Formula, Space group, System, Theory, Calculated band-gap energy [eV], lab value
LuCsTe2, "R-3m, #166", -, mBEEF, 1.85, -
SnCr3, "P6_3/mmc, #194", -, MGGAC, 0.00, -
NiCoZr2Ge2, "Pmc2_1, #26", "(1,1) superlattice", HSE06 hybrid DFT, 0.00, -
ZnMgO2, "P4/mmm, #123", "(1,1) superlattice", PBEsol+D3(BJ), 1.67, "Mg0.5Zn0.5O (alloy): band gap 4.5 eV (film, metastable solid solution)"